Simulation summary

We ran HSE06 on silver indium telluride (P21, monoclinic) (remark: doubtful: it includes the strain energy of another functional's geometry) and found that its ΔE vs. Pna21 order is 34.39 meV atom⁻¹.